Computed values

a single Ru adatom on Ta(110) with Ga in a quarter of its top layer; transition-state theory on RPBE with r²SCAN+rVV10's prefactor (remark: not checked against measurements; the added element's arrangement is assumed); rate per path of hopping in the easiest direction (25 °C) 4.8e-07 s⁻¹; rate per path of hopping in the easiest direction (100 °C) 0.0030 s⁻¹; rate per path of hopping in the easiest direction (250 °C) 63 s⁻¹; rate per path of hopping in the easiest direction (400 °C) 16000 s⁻¹